First-principles data

Calculations on PbI2 in I41/amd with HSE06 with spin-orbit coupling where it matters, at 300 K yield a valence-band DOS effective mass md* from HSE06 of 1.11 m_e.
With r²SCAN, we obtain for an Ag2Pt6YNaB2(10-13) slab in P6/mmm a surface energy γ of 1.4 J m-2.